Simulation summary

PBEsol on HSE06 geometries gives N on O's site next to interstitial Li in monoclinic HfO2 in P21/c (charge -1, spin 1/2, on the O site with 4 Hf at a mean 2.20 Å, about C1 symmetry, nucleus: Hf with 7 O at 2.11 to 2.26 Å and 1 Li at 2.80 Å, with the most spin) (remark: hardly checked against measurements for such a metal; this charge is never the stable one; the orbital term is left out, and may be large; the isotropic part lacks core polarization) a ¹⁷⁷Hf Fermi contact hyperfine interaction of -9.33 MHz and an axial part (A∥ − A_iso)/2 of the ¹⁷⁷Hf hyperfine tensor of 6.04 MHz. r²SCAN on HSE06 geometries predicts that C on O's site next to Ga on Hf's site in HfZrO4 in Pc (polar orthorhombic phase, Hf and Zr in alternate (001) planes, charge 0, spin 1/2, on the O site with 2 Hf and 1 Zr at a mean 2.11 Å, about C1 symmetry, nucleus: Hf with 7 O at 2.09 to 2.29 Å, 3.06 Å from the atom with the most spin) (remark: this charge is never the stable one; the isotropic part lacks core polarization) has a ¹⁷⁷Hf Fermi contact hyperfine interaction of 22.6 MHz and an axial part (A∥ − A_iso)/2 of the ¹⁷⁷Hf hyperfine tensor of 1.07 MHz.